compound	space group	case	method	result
Ga2Al2NP3	Cm	-	r2SCAN+SOC	theoretical smallest direct gap 0.862 eV
PbHfS3	R3c	-2.4% biaxial strain in the (0001) plane	HSE06 hybrid DFT	theoretical smallest direct gap 1.918 eV; hole mass (harmonic mean over directions) 0.604 m_e; energy relative to the unstrained cell 12.84 meV/atom; mean in-plane stress, positive in tension -3.565 GPa